{"compound": "In₂AlSb₃ (112̄0) surface", "space_group": "P3m1", "system": "9.1 Å thick", "method": "HSE06@PBE", "electron affinity [eV]": 3.64}
{"compound": "ordered In₀.₅Ga₀.₅Se", "space_group": "P3̄m1", "system": "freestanding sheet, 1 monolayer", "method": "PBE+D3(BJ)", "remark": "doubtful", "electron affinity [eV]": 4.45}
{"compound": "wurtzite CdS", "space_group": "P63mc", "system": "Te substituting for S, 1 in 24", "expt.": "undoped CdS (P63mc): band gap 2.42 eV (bulk)", "method": "HSE06@PBE", "calculated widest gap near the Fermi level [eV]": 2.063, "calculated gap between filled and empty levels [eV]": 2.063}
{"compound": "ordered Ga₀.₂₅Al₀.₇₅P₀.₇₅As₀.₂₅", "space_group": "R3m", "system": "neutral point defect V_P (next to 1 Al and 3 Ga), 32-atom simulation cell", "method": "optB88-vdW", "calculated gap between filled and empty levels [eV]": 0.000}
{"compound": "AlTaCSi (112̄0) surface", "space_group": "R3m", "system": "7.6 Å thick", "method": "r2SCAN meta-GGA", "remark": "doubtful: it includes the strain energy of another functional's geometry", "surface energy [J/m2]": 1.79}
{"compound": "ordered GaAs₀.₈Sb₀.₂", "space_group": "Imm2", "method": "GLLB-SC", "hole mass (harmonic mean over directions) [m_e]": 0.066}
{"compound": "Hf₄TiSnS₁₂", "space_group": "P1̄", "method": "MACE-MPA-0+D3(BJ) (machine-learned potential)", "formation energy [eV/atom]": -1.43}
{"compound": "NiCo₂Ge₂ (112̄0) surface", "space_group": "P3m1", "system": "5.7 Å thick", "method": "DFT-LDA", "mean distance to the nearest neighbour [Å]": 2.317, "distance between the film's outermost nuclei [Å]": 4.118, "shortest distance between two atoms [Å]": 2.254}
{"compound": "thallium gallium selenide (100) surface", "space_group": "I4/mcm", "system": "3.9 Å thick", "method": "DFT (PBEsol)", "remark": "doubtful: it includes the strain energy of another functional's geometry", "surface energy [J/m2]": 0.31}
{"compound": "MgMnGe", "space_group": "P4/nmm", "system": "(100) surface, 7.8 Å film", "method": "vdW-DF-C09", "work function [eV]": 4.03}
{"compound": "NbW₂MoSe₈", "space_group": "Pmm2", "system": "point defect P_Se (site 1 of 4), 1-in-16 replacement", "method": "r²SCAN+D3(BJ)", "substitution energy [eV]": 1.31}
{"compound": "TaW₂Mo₂N₅", "space_group": "P6̄m2", "system": "neutral point defect V_Mo, 40 atoms per supercell, pure elements as reference", "method": "PET-OMAD-S (machine-learned potential)", "formation energy [eV]": -0.64}